When Ag₃Br₃Cl₂ [Cm] is calculated with r²SCAN+rVV10, the first-neighbor distance r(Ag–Cl) is 2.49 Å and the first-neighbor distance r(Ag–Br) is 2.59 Å.
We ran r²SCAN+SOC on Ba3Ti2O7 [Fmm2] and found that its SOC-induced valence-band spin splitting is 0.00 meV, its spin-splitting energy ΔE (CB) is 1 meV and its CB spin-splitting coefficient α is 0.06 eV Å.
We ran r²SCAN on Ag₂S₆UY₂ [C2/m] and found that its magnetic moment at the U site is 1.91 Bohr magnetons.
We ran HSE06 on Ca2CuAlO5 [Ima2] and found that its theoretical min. direct gap is 1.43 eV.
When Ti17Al12 [I-43m] is calculated with r²SCAN, the magnetic moment is 0.0 μB per atom.
We ran r²SCAN+rVV10 on BiBr₆Gd [C2] and found that its theoretical min. direct gap is 3.23 eV and its theoretical Eg^SOC is 2.74 eV.
When B₃CoV [Cmcm] is calculated with r²SCAN, the Bader partial charge averaged over V sites is 1.33 e, the Bader partial charge averaged over Co sites is 0.23 e and the Bader partial charge averaged over B sites is -0.52 e.
When SrCu2Si [R-3m] is calculated with r²SCAN, the lightness (L*) is 81, the color coordinate a* is -5, the CIELAB b* is 27 and the CIE 1976 a,b chroma is 28.